DFT results

Nb4Ru5Ir (P-1), neutral Nb vacancy (9-fold site), 30-atom cell, from the pure elements by r²SCAN -> defect formation enthalpy ΔH$_f$ 3.28 eV
Ca2CuSb (I4/mmm) by GGA-PBEsol -> VRH shear modulus G 28.22 GPa, modulus of elasticity (Hill average) 70.22 GPa, stiffness matrix element C11 82.59 GPa, stiffness matrix element C12 29.43 GPa, stiffness matrix element C13 24.52 GPa, stiffness matrix element C33 89.09 GPa
Pb$_3$S$_2$Se (Immm) by PET-OMat-S (machine-learned potential) -> bulk modulus K 50 GPa
Mg2CdHgSe4 (Cm) by r²SCAN -> volumetric mass density 5.084 g/cc, nearest-neighbor distance averaged over all atoms 2.592 Å, cell parameter a 14.20 Å, lattice parameter b 4.294 Å, lattice parameter c 7.378 Å, β angle of the conventional unit cell 100.2 degrees
Ag$_3$SiTe$_4$ (I$\bar{4}$2m), Se$_{\mathrm{Te}}$, 1 in every 16 substituted by HSE03 -> density of states N(E) averaged over approximately E$_F$ ± 0.4 eV 0.477 states/eV per atom
CaZrP (P4/nmm), (1 0 0) surface, 10.3-Å-thick slab by LDA -> calculated VBM–CBM gap 0.00 eV
Rb2TcBr2I4 (C2/m) by r²SCAN -> cell parameter a 13.08 Å, lattice parameter b 7.975 Å, lattice parameter c 8.146 Å, volumetric mass density 4.636 g/cc, nearest-neighbor distance averaged over all atoms 2.837 Å, β angle of the conventional unit cell 127.9 degrees
YScPt (P$\bar{6}$2m), (10$\bar{1}$0) surface, 18.3-Å-thick slab by r²SCAN -> work function Φ 2.85 eV
reidite (ZrSiO4) (I41/a), Cd substituting for Si, 1 in 8 by TM -> total spin magnetic moment of the cell 1.999 μB, largest single-site spin moment (m$_{max}$) 0.202 μB
CaHOAt (C2/m), (010) surface, 6.2 Å film by HSE06 -> vertical distance between the film's topmost and bottommost nuclei 5.311 Å, min. internuclear distance 0.959 Å
BiSO3F (P21/m) by TASK (remark: doubtful) -> conduction-band effective mass 0.71 mₑ
Zr2BN (Cmcm), (001) surface, 6.4 Å film by r²SCAN -> nearest-neighbor distance averaged over all atoms 2.066 Å, vertical distance between the film's topmost and bottommost nuclei 4.912 Å, min. internuclear distance 1.752 Å
TiMoAl6 (P4/mmm), neutral N interstitial, 32-atom cell, from the pure elements by r²SCAN -> defect formation enthalpy ΔH$_f$ -0.22 eV
KPb$_2$C$_2$O$_6$F (P6$_3$/mmc) by vdW-DF-C09 -> harmonic average of the effective mass of holes over crystal directions 2.932 mₑ
HfPdSi (P2$_1$/m), (0 1 0) surface, 3.9-Å-thick slab by HSE06 -> calculated smallest direct gap 0.497 eV
La$_2$Au$_2$Ga (P4/mbm), (1 0 0) surface, 15.7-Å-thick slab by r²SCAN+SOC -> density of states N(E) averaged over approximately E$_F$ ± 0.2 eV 0.766 states/eV per atom